First-principles data

Task: estimate the PBE0 result for the Sn-Lu pair (Sn_Hf–Lu_Hf) in monoclinic HfO2.
Answer: binding energy of the complex (Lu_Hf (q = +1) + Sn_Hf (q = 0) → (Lu_Hf-Sn_Hf) (q = +1), positive means attraction) 0.17 eV, binding energy of the complex (Lu_Hf (q = 0) + Sn_Hf (q = 0) → (Lu_Hf-Sn_Hf) (q = 0), positive means attraction) 0.14 eV, binding energy of the complex (Lu_Hf (q = -1) + Sn_Hf (q = 0) → (Lu_Hf-Sn_Hf) (q = -1), positive means attraction) 0.06 eV and binding energy of the complex (Lu_Hf (q = -1) + Sn_Hf (q = -2) → (Lu_Hf-Sn_Hf) (q = -3), positive means attraction) -0.34 eV